Calculated properties

When Ni3Pt2 [Fdd2] is calculated with r2SCAN, the states at Fermi level with spin-orbit coupling is 1.19 per eV per atom and the cohesive energy with spin-orbit coupling is 4.81 eV/atom.

When Mg2Pd8Sb [Immm] is calculated with r2SCAN, the states at Fermi level with spin-orbit coupling is 0.33 per eV per atom.

When AuPd3Zr4 [Pm] is calculated with r2SCAN, the states at Fermi level with spin-orbit coupling is 0.91 per eV per atom.

We ran r2SCAN on Pt2Si2U [P4/nmm] and found that its states at Fermi level with spin-orbit coupling is 0.52 per eV per atom.

We ran r2SCAN on CoNb3Te6 [P6_322] and found that its states at Fermi level with spin-orbit coupling is 0.45 per eV per atom.

When Au4CuGe3Sr2 [P-4m2] is calculated with r2SCAN, the states at Fermi level with spin-orbit coupling is 0.34 per eV per atom.

We ran r2SCAN on Mn2Pt5Rh [Pbam] and found that its states at Fermi level with spin-orbit coupling is 0.71 per eV per atom and its cohesive energy with spin-orbit coupling is 5.14 eV/atom.

We ran r2SCAN on Ca3Ga2Sn2 [C2/m] and found that its states at Fermi level with spin-orbit coupling is 0.30 per eV per atom.

When Hf4N8Sc3 [C2/m] is calculated with r2SCAN, the states at Fermi level with spin-orbit coupling is 0.11 per eV per atom and the cohesive energy with spin-orbit coupling is 6.92 eV/atom.

When As2GdTh [R-3m] is calculated with r²SCAN+rVV10, the states at Fermi level with spin-orbit coupling is 0.38 per eV per atom.

When La2PtCu2 [C2/m] is calculated with r2SCAN, the states at Fermi level with spin-orbit coupling is 0.58 per eV per atom and the cohesive energy with spin-orbit coupling is 4.69 eV/atom.

We ran r2SCAN on Mo6Nb5W [Immm] and found that its states at Fermi level with spin-orbit coupling is 0.53 per eV per atom.

We ran r2SCAN on NbTa2W [P4/mmm] and found that its states at Fermi level with spin-orbit coupling is 1.06 per eV per atom and its cohesive energy with spin-orbit coupling is 7.28 eV/atom.

When Fe4Ir3Ru [I4/mmm] is calculated with r2SCAN, the states at Fermi level with spin-orbit coupling is 0.33 per eV per atom and the cohesive energy with spin-orbit coupling is 5.61 eV/atom.

When Ca8Ir2In [C2] is calculated with r2SCAN, the states at Fermi level with spin-orbit coupling is 0.58 per eV per atom.

When Fe8HfSc3 [R3m] is calculated with r2SCAN, the states at Fermi level with spin-orbit coupling is 0.29 per eV per atom and the cohesive energy with spin-orbit coupling is 4.77 eV/atom.